DFT results

| Compound | Symmetry | System | Theory | Remark | Result |
|---|---|---|---|---|---|
| Mg at the Σ5(001) twist GB in fcc Cu | - | sitting substitutionally on Cu positions, solute excess counted as 3.13 solute atoms per nm² | LAK + Landauer transport | the same calculation in r2SCAN missed its lab check on pure metals' clean boundaries; may not be converged | added area-specific resistance vs. the undoped boundary 0.026 fΩ m²; RA 0.182 fΩ m²; mean electron reflection probability 16.7 %; Landauer conductance divided by cross-sectional area 0.9193 ×10¹⁵ S/m² |
| ZrO2/SiO2/(001) Si heterostructure | - | Si atom (bonded to 4 O at 1.60 to 1.67 Å; 2.6 Å into the amorphous SiO2 from the SiO2/ZrO2 interface nearest the channel's lower face) in a stack | HSE06 ΔSCF | atoms' shifts narrowly missed their lab check; one small model of the interface; the frozen core made Si's shifts 12% too large in test molecules; includes this model's interface dipole | Si 2p core-electron binding energy shift (ΔCEBE), with the average inside the silicon set to zero 4.58 eV |
| TiN(001)/a-HfO2/a-SiO2/TiN(001) with 1.7 nm⁻² of excess O | - | model's only O atom bonded to one Hf and one Si in the amorphous HfO2 in a stack | PBEsol on r2SCAN geometries | atoms' shifts narrowly missed their lab check; one small model of the interface; the shift's zero is unsure by a few tenths of an eV | initial-state O 1s binding-energy shift (relative to the mean line 3 to 5.5 Å from the metal in the amorphous HfO2) -0.04 eV |
| F on O's site in amorphous In-Ga-Zn oxide (In:Ga:Zn = 1:2:1) | - | at an O site originally bonded to Ga at 1.82 Å, Ga at 1.90 Å, In at 2.20 Å | r2SCAN | a learned potential made the glass; not checked against measurements; one site in one model; the ion has left its site, so it's more like an interstitial near a neutral vacancy | (+/-) thermodynamic transition level below the conduction band edge -0.84 eV |
| silicon | - | substitutional Cl (Cl_Si), q = +2, S = 1/2, approximately C_2v symmetry | PBEsol on HSE06 geometries | another electronic state than HSE06's | net unpaired spin on all chlorine atoms combined 0.02 electrons; net unpaired spin on all silicon atoms combined 0.98 electrons |
| ZrSi2 | Cmcm | (011) surface, outer planes as cut: Si/Zr/Si2/Zr at depths of 0.0/0.2/0.7/1.2 Å, axes: 3.7 × 14.8 × 3.7 Å | r2SCAN+rVV10//rev-vdW-DF2 | not checked against measurements; the surface reconstructs far from this termination | specific surface energy 2.2 J m⁻² |
| amorphous In-Ga-Zn oxide (In:Ga:Zn = 2:1:1) | - | O atom (bonded to 2 In and 1 Ga; 3.60 Å from the defect) at an O vacancy holding one H (charge -1; as H on metal; the missing O was bonded to 2 In and 1 Ga; nearest metals Ga at 1.5 Å, In at 1.7 Å, In at 2.3 Å, Ga at 3.8 Å and In at 3.9 Å) | r2SCAN | such values missed their lab check; a learned potential made the glass; metals trap two of the electrons, and in HSE06 such forms are almost never as stable as charge +1 | ¹⁷O QCC (C_Q) 3.74 MHz; EFG asymmetry parameter η 0.18 |
| gaseous WH2F4 | - | name: tetrafluorodihydridotungsten | CCSD(T)//ωB97X-D3(BJ) | not checked against measurements | ionisation energy (vertical) 11.98 eV; adiabatic ionization energy (AIE) including structural rearrangement of the cation 8.83 eV; EA_vert 2.06 eV; adiabatic electron affinity (AEA) 2.64 eV; vertical electron detachment energy of the anion 3.12 eV |